Calculated properties

Ge-Ge bond oxidation of Ge(OH)3-GeH3 (germanium cluster model) by peracetic acid with HF in aqueous solution, 3 further explicit waters, etchant at 1 mol/L, its parts already together, multistep oxidation
functional: r2SCAN-D4/SMD//B3LYP-D4
remark: this method missed its lab check; the change with temperature is unreliable; ωB97M-V's barriers for Ge and SiGe are far above those from measured etch rates
log10(k_Eyring/s⁻¹) per bond at 80 °C with 1 mol/L pre-associated etchant: 0.3

β-Si3N4(0001) (6.0 NH2/nm², 6.0 NH/nm²), N atom (in Cl5H5HfN3Si2; bonded to H, Si and Hf) of the adsorbed product of the step Hf-N-H* + Si2Cl6 → Hf-N-Si(SiCl3)Cl2* + HCl (earlier: HfCl4 binds at N-H and loses Cl as HCl, then NH3 replaces the grafted group's Cl with NH2, releasing HCl (three times); SiCl3 = trichlorosilyl), coverage 0.67 per nm²
functional: r2SCAN+rVV10
remark: the product may have lower forms
d(N–H): 1.01 Å
d(N–Si): 1.70 Å
d(N–Hf): 2.10 Å
height above the topmost non-hydrogen atom of the adsorbate-free surface: 1.9 Å

silicon atom replacing selenium in a free-standing GaSe monolayer
functional: DFT-HSE06
remark: a charge is only barely stable
q at EF = E_VBM + Eg/2: 0.00 e
most positive stable charge state: 1 e
minimum stable defect charge q_min: -1 e

clean Co(0001) surface, surface Co atom (bonded to 9 Co, and to O of the adsorbate; 0.3 Å above the adsorbate-free surface's top heavy atom) beside intact adsorbed N2O, coverage 1.19 per nm²
functional: r2SCAN on r2SCAN+rVV10 geometries
remark: at best metastable, as a reacted form is lower
Bader atomic charge q(Co) in the electronic ground state: 0.28 e
Q_Bader of Co (final state, incl. core-hole charge): 0.14 e
local spin magnetic moment on Co in the ground state: 1.98 μB
m_spin at the Co site (core hole present): 0.59 μB

thermal ALD of Ir on Ir(211) from IrCp(CO)2, then H2O, doses: 10 Pa for 2 s then 100 Pa for 10 s, with 5 s purges
functional: a mean-field microkinetic model on r2SCAN+rVV10//rev-vdW-DF2 (worse than guessing on published processes)
remark: this model missed its lab check; every site acts as a step edge in the model; the precursor already loosens a ligand as it lands; the model has no sink for the precursor's carbon, so any that stays limits growth; no growth of Ir, with solid C favoured; that may be false, as this functional puts deposition too far uphill
net GPC (Ir, 100 °C): 0.029 atoms/nm²

gaseous IrF2Cl, name: chlorodifluoroiridium
functional: binary-encounter-Bethe (BEB) theory on G0W0 levels//ωB97X-D3(BJ)
remark: not checked against measurements
total electron impact ionisation cross-section at 100 eV: 11.2 Å²
total electron impact ionisation cross-section at 200 eV: 9.47 Å²
total electron impact ionisation cross-section at 500 eV: 5.89 Å²
total electron impact ionisation cross-section at 1000 eV: 3.65 Å²

In vacancy in the interfacial region between Al2O3 and the As-terminated In0.5Ga0.5As(001) substrate, 2.3 Å into the In0.5Ga0.5As from interface 2, the lower As-terminated (001) face of In0.5Ga0.5As against Al2O3, at a site bonded to 4 As
functional: DFT-HSE06
remark: one site in one model; one charge is only metastable; the defect moves or rebonds away from this site; includes a wider rearrangement of the stack; this method missed its lab check
thermodynamic charge-state transition energy (+1/-2) from the valence band top of In0.5Ga0.5As: 0.72 eV
EC − Et (+1/-2, In0.5Ga0.5As): -0.20 eV
E(+1/-2) − EV, with EV of amorphous Al2O3: 4.30 eV
trap level (+1/-2) below EC of a-Al2O3: 1.14 eV

amorphous ternary oxide containing indium and gallium in a mole ratio of 3 to 1, O atom (of a hydroxyl; neighbours Ga at 1.97 Å (which has 5 O), In at 2.13 Å (4 O), In at 2.60 Å (6 O); H at 0.988 Å; 0.99 Å from the defect) at interstitial H (charge +1; as a hydroxyl; nearest metals Ga at 2.5 Å, In at 2.6 Å, In at 2.9 Å, In at 3.0 Å and In at 3.1 Å)
functional: DFT-r2SCAN
remark: such values missed their lab check; a learned potential made the glass; the sign means little, as η is near 1
¹⁷O quadrupole coupling C_Q (eQV_zz/h): -5.22 MHz
η (EFG): 0.89

3C-carborundum, Cu_Si, 3C polytype, charge -2, spin 1/2, about C1 symmetry, nucleus: C with 4 Si at 1.87 to 1.91 Å, 4.76 Å from the atom with the most spin, the lower in isotropic coupling's size of 2 such
functional: r2SCAN on HSE06 geometries
remark: in a test radical the isotropic part was over 25% off the all-electron value
isotropic ¹³C hyperfine coupling constant: 10.7 MHz
dipolar ¹³C hyperfine coupling constant T (A∥ = a_iso + 2T): 1.96 MHz

gaseous COCl2, name: carbonyl chloride
functional: binary-encounter-Bethe (BEB) theory on G0W0 levels//ωB97X-D3(BJ)
remark: this method missed its lab check
maximum of the total ionization cross section σ_ion(E) for electron collisions: 9.30 Å²

dissociation of adsorbed Si2Cl6 into 2 SiCl3* on Si-terminated tetragonal MoSi2(112) precovered with 6.5 Cl atoms nm⁻², 1.24 nm² cell
functional: rev-vdW-DF2
remark: this method missed its lab check on clean surfaces' barriers; the surface itself rearranges; the layer rearranges into a higher form than its reference, and a lower one may exist; may include a further rebuilding of the surface; a lower path, on which other bonds change too, may exist; the clean surface's value is doubtful
ETS(covered) − ETS(clean), both relative to the gas phase: 3.04 eV

amorphous mixed oxide of indium, gallium and zinc in the atomic proportions 4:1:1, In atom (bonded to 5 O; 3.72 Å from the defect) at an O vacancy holding one H (charge +1; as H on metal; the missing O was bonded to 3 In; nearest metals In at 2.1 Å, In at 2.2 Å, In at 2.2 Å, In at 3.0 Å and In at 3.5 Å)
functional: DFT-r2SCAN
remark: such values missed their lab check, which had only other elements; a learned potential made the glass
¹¹⁵In nuclear quadrupole coupling constant (C_Q): 290 MHz
η (EFG): 0.36

Si-H cleavage by NH2O⁻(aq) in Si(SiH3)2(OH)-H (cluster model for Si), 3 further explicit waters, etchant at 1 mol/L, associative path
functional: PBE0-D3(BJ)/SMD//B3LYP-D4
remark: this method missed its lab check
Δ‡G at 25 °C (greatest increase from the reactants or any preceding local minimum): 55.9 kJ/mol
log10 of the per-bond transition state theory rate in s⁻¹ at 25 °C in 1 M etchant: 3.0

gallium(III) nitride, P_N-S_N, charge +1
functional: DFT-r2SCAN
remark: such values missed their lab check, which had only other elements
initial-state Ga 2p BE shift vs. pristine bulk (one atom, 1.5 Å from defect center): 0.91 eV
initial-state chemical shift of the Ga 2p binding energy with respect to the defect-free host, averaged over 2 atoms located 2.7 Å from the center of the defect: 0.45 eV
initial-state chemical shift of the Ga 2p binding energy with respect to the defect-free host, averaged over 2 atoms located 2.8 Å from the center of the defect: 0.85 eV
Ga 2p BE shift vs. the defect-free crystal in the initial-state approximation (single atom 3.7 Å from the defect centre, 3rd highest in value of 3 environments at this distance): 0.38 eV
initial-state Ga 2p core-level binding energy shift relative to the pristine crystal for an atom 3.7 Å from the defect center (2nd highest value among 3 inequivalent site types at that distance): 0.48 eV
initial-state Ga 2p core-level binding-energy shift relative to the perfect crystal (single atom 3.7 Å from the defect center, highest value among 3 inequivalent sites at that distance): 0.83 eV

monoclinic HfO2 in P21/c, Ta on Hf's site next to Y on Hf's site, charge 0, atom: Ta with 7 O at 1.91 to 2.21 Å, part of the defect
functional: DFT-r2SCAN
ground-state q_Bader(Ta): 2.93 e

gallium(III) phosphide, Te_P-H_i, charge +1, spin 1/2, about Cs symmetry, nucleus: P with 4 Ga at 2.36 Å, 2.36 Å from the atom with the most spin
functional: r2SCAN on HSE06 geometries
remark: this charge is never the stable one; the isotropic part lacks core polarization
isotropic ³¹P hyperfine coupling constant: 73.6 MHz
dipolar ³¹P hyperfine coupling T (A∥ = A_iso + 2T): 11.6 MHz